Formula	Symmetry	System	Theory	Remark	Result	experiment
Ag4SiSe4	Cm	(010) face, 8.8 Å slab	DFT (PBEsol)	-	valence band maximum below the vacuum level 5.36 eV	-
TiNi2ZnAl4 intermetallic	C2/m	hafnium-on-titanium substitution, 1 in every 4 substituted	DFT (PBEsol)	-	electronic DOS in a window of about ±0.4 eV centered on the Fermi energy 0.416 states/eV per atom	-
CaScZnGa intermetallic	-	(110) slab, film thickness ~7 Å	DFT (PBEsol)	-	computed energy band gap 0.00 eV	-
Ba9SrCa2 intermetallic	P4/mmm	neutral oxygen in an interstitial position, 24 atoms/cell	vdW-DF3-opt1	-	electronic DOS in a window of about ±0.4 eV centered on the Fermi energy 1.427 states/eV per atom	-
tetragonal MoCoSr2O6	-	-	DFT (r2SCAN)	not the ground state; doubtful: the run may have ended in a false, metastable or unconverged electronic or spin state	electronic DOS in a window of about ±0.4 eV centered on the Fermi energy 0.184 states/eV per atom; spin polarization near the Fermi level -97.00 %	-
MgZnGa intermetallic	P-6m2	-	DFT (r2SCAN)	-	volume per atom 17.4 A^3/atom	-
Ti5O9	P-1	Mg substituting for Ti (site 1 of 6), 1 in 10	hybrid DFT (HSE06)	doubtful: it includes the strain energy of another functional's geometry	substitutional energy 0.18 eV	-
AgSn4Sb5	I4/mmm	-	DFT (PBEsol)	without LO-TO splitting	highest Γ-point phonon frequency 146 cm-1	-
tantalum tungsten telluride Ta4WTe10	Cm	neutral tellurium vacancy defect (site 10 of 10), 45 atoms/cell	rev-vdW-DF2	-	electronic DOS in a window of about ±0.4 eV centered on the Fermi energy 0.705 states/eV per atom	-
Mg3ZrPt2 intermetallic	Pmc21	neutral antisite magnesium on the platinum sublattice (next to 5 Mg and 4 Zr), 24-atom host supercell, chemical potentials taken from the elemental phases	rev-vdW-DF2	doubtful: it includes the strain energy of another functional's geometry	formation energy 3.20 eV	-
Mg11YCu intermetallic	C2/m	neutral antisite yttrium on the copper sublattice, 52 atoms/cell	DFT (r2SCAN)	-	electronic DOS in a window of about ±0.4 eV centered on the Fermi energy 0.448 states/eV per atom	-
Pb3SnS2Se2	P4/mmm	(110) surface, 6.0 Å film	DFT (LDA)	-	computed smallest direct gap 1.314 eV	-
Au2In2SnBi intermetallic	R3m	neutral antisite tin on the bismuth sublattice, 24-atom host supercell, chemical potentials taken from the elemental phases	DFT (LDA)	doubtful: it includes the strain energy of another functional's geometry	formation energy -0.20 eV	-
copper hafnium arsenide Cu2HfAs2	P-3m1	neutral lithium in an interstitial position, 30 atoms/cell	DFT (r2SCAN)	-	electronic DOS in a window of about ±0.4 eV centered on the Fermi energy 0.245 states/eV per atom	-
SnZnCs2Te2Se2	C2	-	PET-OMat-S (machine-learned potential)	-	arithmetic mean of the Voigt and Reuss shear moduli 6.69 GPa; VRH Young's modulus 17.48 GPa; ω_max(Γ) of the simulation cell 217.4 cm-1; mixing enthalpy with respect to I-42m Cs2ZnSnTe4 and I-42m Cs2ZnSnSe4 10.06 meV atom⁻¹; VRH Poisson's ratio 0.307; polycrystalline P-wave velocity 2.244 km s⁻¹	-
magnesium chromium cobalt sulfide Mg2CrCo3S8	R-3m	neutral antisite chromium on the cobalt sublattice, 28-atom host supercell, chemical potentials taken from the elemental phases	PET-OMat-S (machine-learned potential)	not the ground state	formation energy -0.90 eV	-
Ti12InSn3 intermetallic	Pmmm	neutral titanium vacancy defect (site 4 of 5), 32-atom host supercell, chemical potentials taken from the elemental phases	PET-OMAD-S (machine-learned potential)	-	formation energy 1.70 eV	-
copper indium selenide Cu3InSe4	I-42m	-	hybrid DFT (HSE06)	-	computed energy band gap 0.00 eV	-
TlGaSe2	I4/mcm	(100) surface, 15.9 Å film	MS1	-	computed energy band gap 0.85 eV	bulk TlGaSe2 (monoclinic, C2/c): band gap = 1.95 eV (indirect)
Sn3VS6Se2	Cm	neutral antisite selenium on the tin sublattice (next to 4 S and 2 Se), 24 atoms/cell	r2SCAN+D3(BJ)-ATM	-	net spin magnetic moment per cell 2 Bohr magnetons; max. atomic spin moment m_s 1.658 Bohr magnetons	-
rubidium potassium thallium bromide Rb2KTlBr4	P2/m	-	DFT (r2SCAN)	-	unit-cell parameter a 8.300 angstrom; b 4.797 angstrom; unit-cell parameter c 8.323 angstrom	-
scheelite-type VTmO4	-	-	PET-OMat-S (machine-learned potential)	-	arithmetic mean of the Voigt and Reuss shear moduli 59.97 GPa; VRH Young's modulus 158.6 GPa; single-crystal elastic constant C11 255.8 GPa; single-crystal elastic constant C12 116.6 GPa; single-crystal elastic constant C13 98.06 GPa; single-crystal elastic constant C33 210.0 GPa	-
CaPtAuAl2 intermetallic	P4/nmm	neutral calcium vacancy defect, 30 atoms/cell	HSEsol	-	electronic DOS in a window of about ±0.4 eV centered on the Fermi energy 0.420 states/eV per atom	-
Mg6Si2N	Fm-3m	Co substituting for Mg, 1 in 48	DFT (LDA)	-	electronic DOS in a window of about ±0.4 eV centered on the Fermi energy 0.376 states/eV per atom; spin polarization near the Fermi level -1.58 %; net spin magnetic moment per cell 0.689 Bohr magnetons; max. atomic spin moment m_s 0.547 Bohr magnetons	-